DFT results

SCAN run on AgAl3In2Se8 (space group P-4) (remark: doubtful: it includes the strain energy of another functional's geometry) finished: mixing enthalpy with respect to P-42m AgIn5Se8 and P-42m AgAl5Se8 = -3.299 meV atom⁻¹